DFT results

* diamond (Fd-3m) with B_C defects at a concentration of 1.4×10²¹ cm⁻³ (site fraction 0.781%), periodic array of neutral dopants, at the undoped r2SCAN lattice, site symmetry -43m: r²SCAN (remark: not checked against measurements) mean B nearest-neighbour bond length 1.579 Å, displacement of the B atom from its ideal lattice site 0.00 Å, ⟨dNN⟩ of the replaced atom in the pure host 1.541 Å
* B-substituted 3C-SiC (F-43m, 1.56% of the Si sublattice, dopant concentration 7.6×10²⁰ cm⁻³), periodic array of neutral dopants, at the undoped r2SCAN lattice, site symmetry -43m: r²SCAN (remark: not checked against measurements) mean B nearest-neighbour bond length 1.770 Å, displacement of the B atom from its ideal lattice site 0.00 Å, ⟨dNN⟩ of the replaced atom in the pure host 1.887 Å